Simulation summary

Crystal, Functional, Remark, Δ_rE for separately adsorbed species [eV]
the reaction cyclo[CH2CH2CH2CH2CH]* → cyclo[CH2CH2CH2CHCH]* + H* on Ru(10-11), optB88-vdW//rev-vdW-DF2, not checked against measurements, -0.59